{"formula": "alpha-SnO", "case": "In_Sn-F_O pair, charge state 0", "xc": "DFT-r2SCAN", "remark": "such values missed their lab check, which had only other elements", "Sn 3d core-electron binding energy shift ΔCEBE referenced to defect-free bulk (initial-state model, mean of 2 atoms at a distance of 2.9 Å from the defect centre) [eV]": 0.14, "defect-induced change in the 3d binding energy of one tin atom 3.0 Å from the center of the defect (initial-state model, relative to the perfect crystal) [eV]": 0.23, "Sn 3d core-electron binding energy shift ΔCEBE referenced to defect-free bulk (initial-state model, mean of 4 atoms at a distance of 3.8 Å from the defect centre) [eV]": -0.05, "Sn 3d core-electron binding energy shift ΔCEBE referenced to defect-free bulk (initial-state model, mean of 2 atoms at a distance of 4.6 Å from the defect centre) [eV]": -0.01, "defect-induced change in the 3d binding energy of one tin atom 4.7 Å from the center of the defect (initial-state model, relative to the perfect crystal) [eV]": -0.08}